DFT results

rev-vdW-DF2 gives CHCHC adsorbed on Mo/N-terminated β-Mo2N(001) a net charge of the adsorbed species by Bader analysis of -1.26 e, an adsorbate-induced work function change, one adsorbate per 1.08 nm² of 0.01 eV and a top harmonic vibrational frequency of the adsorbed species of 3047 cm-1.

DFT-r2SCAN predicts that V_O with added H near the a-Al₂O₃/a-In₃GaZn₂O₈ interface (6.7 Å into the amorphous In3GaZn2O8 from interface 2) (remark: one site in one model; shallow levels aren't counted; the passivant doesn't stay bonded at the defect; includes a wider rearrangement of the stack) has a Fermi-level-independent charge state in the band gap of amorphous In₃GaZn₂O₈ of 3 e.

PBEsol on HSE06 geometries gives La on Zr's site in monoclinic ZrO2 in P21/c (charge 0, spin 1/2, about C1 symmetry, nucleus: Zr with 7 O at 2.03 to 2.33 Å, 3.93 Å from the atom with the most spin) (remark: a lower, rearranged state exists; the isotropic part lacks core polarization) an anisotropic component (A∥ − A_iso)/2 of the ⁹¹Zr hyperfine tensor of -4.06 MHz.

PBE0-D3(BJ)/SMD//B3LYP-D4 gives the aqueous oxidation of the Si-Si bond of SiH2(OH)-SiH2CH3 (a cluster model of carbon-doped silicon) by peracetic acid (3 further explicit waters, etchant at 1 mol/L, multistep oxidation) (remark: this method missed its lab check; in ωB97M-V/SMD it lies below a neighboring minimum, so is no barrier from that side) a ΔG‡(TS1) relative to separated reactants (Si–O formation + 2 H transfers, 25 °C) of 66.5 kJ mol⁻¹ and a free energy of the second transition state (2 hydrogen transfers) with respect to the isolated reactants at 25 °C of 66.0 kJ mol⁻¹.

RPBE//rev-vdW-DF2 predicts that the surface reaction SiHI_ads → SiH_ads + I_ads on CoSi(100), Co/Si termination (remark: not checked against measurements; a bond is so stretched that an adsorbate may be little more than its pieces) has a surface reaction energy ΔE, each adsorbate in its own cell of 0.13 eV.

transition-state theory on r2SCAN+rVV10 gives the etch step (*Si)2(*SiH)SiH + H2O(g) → (*Si)2(*SiH)Si(OH) + H2(g) (H2O replacing H) on Si(100)-(2×1), with one H on each dimer atom (1.18 nm² cell) (remark: this method missed its lab check on barriers) a log10 of the pseudo-first-order rate constant in s⁻¹ per free site, from the gas at 1 Torr and 25 °C of -19.1, a log10 of the pseudo-first-order rate constant in s⁻¹ per free site, from the gas at 1 Torr and 250 °C of -9.7, a log10 of the pseudo-first-order rate constant in s⁻¹ per free site, from the gas at 1 Torr and 600 °C of -4.6, a log10(k/s⁻¹) from the adsorbed state at 25 °C of -13.4 and a log10(k/s⁻¹) from the adsorbed state at 250 °C of -2.7.

DFT-r2SCAN predicts that Na on Si's site in alpha-Si3N4 in P31c (on the 6c site with 4 N neighbours at a mean 1.74 Å) (remark: this charge state isn't settled) has a net atomic charge of Na from Bader analysis, defect charge state +3 of 0.86 e, a net atomic charge of Na from Bader analysis, defect charge state 0 of 0.86 e, a net atomic charge of Na from Bader analysis, defect charge state -1 of 0.86 e, a net atomic charge of Na from Bader analysis, defect charge state -2 of 0.85 e and a net atomic charge of Na from Bader analysis, defect charge state -3 of 0.82 e.

r2SCAN+rVV10 gives the reaction O-MoO2Cl* + H2O → O-MoO2(OH)* + HCl (co-reactant's ligand exchange; following O-H* + MoO2Cl2 → O-MoO2Cl* + HCl; the grafted Mo is bonded to one O and one OH of the surface) on amorphous InGaZnO₄ with a surface OH concentration of 6.9 per nm² (1.16 nm² cell) (remark: this method missed its lab check on barriers; a higher saddle may lie on the way; no saddle was found; one patch of a glass that a learned potential made; the barrier may be largely the molecule's release from another site) an activation barrier from the adsorbed state of 1.52 eV.

DD-r2SCAN predicts that an O–Si defect pair (O_N–Si_Al) in wurtzite aluminum nitride in P6₃mc, #186 (in its lowest form at each charge) (remark: the pair may not be bound; its two charges lie on unlike sites or axes; not checked against measurements) has a transition level ε(0/2+) measured from the VBM of 4.41 eV, a pressure coefficient of the energy separation from the VBM up to the (+2/0) level of 16 meV/GPa and a pressure coefficient of the depth of the (+2/0) charge transition level below the conduction band edge of 27 meV/GPa.

ωB97M-V//r2SCAN+rVV10 gives NH₃ adsorbed on α-cristobalite SiO₂(101) with 4.9 F per nm² (coverage 0.61 per nm², intact) (remark: not checked against measurements) an E_ads (negative for stable adsorption) of -0.33 eV.

optB88-vdW//rev-vdW-DF2 predicts that the reaction Al(C2H5)3Cl* + TiCl3* → Al(C2H5)2Cl* + Ti(C2H5)Cl3* on Al-terminated Al3Ti(110) (remark: the same calculation in rev-vdW-DF2 missed its lab check) has a transition-state energy relative to the separately adsorbed reactants of 0.32 eV.

transition-state theory on ωB97M(2)//PBE0-D3(BJ) with Lindemann falloff gives the gas-phase reaction Al(CH3CH(CH2)CH3)Br2 → Al(CH3)Br2 + CH3CHCH2 (remark: the same calculation in ωB97M-V missed its lab check on main-group rates) a log10 of the pressure-dependent rate constant in s⁻¹ at 300 °C and 100 Pa of N₂ of -1.6.

ωB97M-V//ωB97X-D3(BJ) gives the gas-phase dissociation LaCl3(SMe2)⁻ → LaCl3⁻ + Me2S (remark: not checked against measurements) a dissociation energy at 0 K of 0.44 eV.

transition-state theory on optB88-vdW//r2SCAN+rVV10 predicts that the reaction [C6H6N]* + HfCp2Cl2 → Cl* + [C6H6N]Hf(C5H5)2Cl (HfCp2Cl2 = dichlorobis(cyclopentadienyl)hafnium) at a full inhibitor layer of aniline (bound by aniline + OH* → C6H6N* + H2O; 4.2 per nm²) on OH-terminated amorphous HfO₂ (6.7 OH nm⁻²) (1.19 nm² cell, gas at 10 Pa) (remark: not checked against measurements; one patch of a glass that a learned potential made; with estimated vibrations) has an Arrhenius activation energy of the reaction from the adsorbed state at 250 °C of 2.11 eV, a log10 of the forward rate constant from the adsorbed state (s⁻¹) at 250 °C of -6.9, a log10(k_−1/s⁻¹) for the reverse step at 250 °C of -5.4, an Ea for desorption of the gaseous product (Arrhenius, 250 °C) of 1.33 eV, a 250 °C desorption rate constant of the gaseous product, as log10(k/s⁻¹) of 5.1 and a log10 of the reaction probability at 250 °C of -17.0.

r2SCAN + SOC + Boltzmann transport with a constant mean free path gives MAX-phase Zr₂InN (r2SCAN structure) (remark: not checked against measurements) a Δρ⊥/ρ0 (orbital, averaged over three axes, Bλ = 100 T·nm) of 2.2 %, a Δρ⊥/ρ0 (orbital, averaged over three axes, Bλ = 1000 T·nm) of 53 %, a longitudinal Lorentz-force magnetoresistance Δρ/ρ0 (three-axis mean, B × mean free path = 100 T nm) of 0.49 % and a longitudinal Lorentz-force magnetoresistance Δρ/ρ0 (three-axis mean, B × mean free path = 1000 T nm) of 8.5 %.

DFT (LDA) predicts that w-ZnO:Be with Be at 25% of cation sites ((0001) film at -2% biaxial strain, one quasi-random Zn36Be12O48 cell) (remark: not checked against measurements) has an a-axis length of 2.993 Å and a unit-cell edge c of 5.025 Å.

DFT (LDA) predicts that polar orthorhombic (Pca21) HfO2 with Sr on 6.25% of the cation sites and compensating vacancies on 3.12% of the O sites (stress-free, one quasi-random Hf30Sr2O62 cell, uniform polarization reversal with the polar and spacer layers swapping roles) (remark: the same calculation in r2SCAN+rVV10 missed its lab check; real films switch at far lower fields) has an intrinsic coercive field from max. dE/dP along the path, forward switching of 8.1 MV/cm and a backward-switching intrinsic Ec, from the steepest gradient of the energy–polarization path of 3.8 MV/cm.

LAK on r2SCAN geometries gives a Zn atom (bonded to 5 O; to 6 O without the defect; 2.04 Å from the defect) at an O vacancy (charge 0; the missing O was bonded to 1 Ga and 3 Zn; nearest metals Zn at 1.4 Å, Ga at 1.6 Å, Zn at 2.0 Å, Zn at 2.0 Å and Ga at 3.1 Å) in amorphous In-Ga-Zn oxide (In:Ga:Zn = 1:3:2) (remark: such values missed their lab check; a learned potential made the glass; the sign means little, as η is near 1) a ⁶⁷Zn quadrupole coupling constant (C_Q) of 12.8 MHz.

PBE0-D3(BJ)//ωB97X-D3(BJ) predicts that fragmentation of a free Sb(CF₃) molecule into Sb⁺ + CF₃⁻ by inelastic electron scattering (remark: not checked against measurements; an atom's spin-orbit lowering may be too small) has a 0 K thermochemical threshold energy of 9.23 eV.

r2SCAN+rVV10 predicts that the reaction Si-O + NH3 → Si-NH2 + H-O of one molecule with one Si-O bond in phosphosilicate glass (P/Si molar ratio 0.125, simulated as Si₃₂P₄O₇₄) (at one 1.65 Å bond picked for a low transition state, with the attacked Si bonded to 4 O, and the leaving O to 1 P and 1 Si at an angle of 153° to the bond, with the molecule beside it, before it reacts) (remark: the glass is a bond-switching model) has a QTAIM charge of the attacked Si center of 3.26 e, a Bader charge q(O) of the leaving atom of -1.60 e, a Bader charge of the nitrogen from the molecule of -1.34 e and an AIM charge on the hydrogen atom being transferred of 0.49 e.

harmonic transition-state theory on RPBE//rev-vdW-DF2 gives the reaction Mo(CH2CHCH2)Cp(CO)2* → MoCp(CO)2* + CH2CHCH2* on Mo(321) (remark: the barrier may be far too high, as the path may not begin at the reactant's lowest pose; no saddle was found on the path) a log10 kf(200 °C) in s⁻¹ of 9.7, a log10 kf(300 °C) in s⁻¹ of 10.5, a log10 kf(400 °C) in s⁻¹ of 11.0, a log10 of the site-normalized backward rate constant in s⁻¹ at unit coverages, 300 °C of -4.8 and a base-10 logarithm of the reactive sticking coefficient at 300 °C of 0.0.

r2SCAN+rVV10 predicts that the reaction Y* + F* + SiI4(g) → YI* + SiFI3(g) at a top Y atom (originally bonded to 8 F) on YF₃ surface with (010) orientation (1.66 nm² cell) (remark: not checked against measurements) has an energy of reaction for ligand uptake of -0.41 eV.

rev-vdW-DF2 gives Nb on Hf's site in free-standing monolayer 1T-HfSe2 (remark: a lower bound, as the guest's own compounds aren't counted; not checked against measurements) a defect formation energy in the neutral charge state, Hf-rich limit, bulk bcc Nb as the Nb reservoir of 2.11 eV and a defect formation energy in the neutral charge state, Se-rich limit, bulk bcc Nb as the Nb reservoir of -1.72 eV.

RPBE//r2SCAN+rVV10 gives the reaction Hf(NMe2)4 → Hf(NMe2)3* + NMe2* (Hf(NMe2)4 = tetrakis(dimethylamido)hafnium) on bare TiN(100) (1.16 nm² cell) (remark: not checked against measurements) an energy change of reaction from isolated reactants to adsorbed products of 1.29 eV.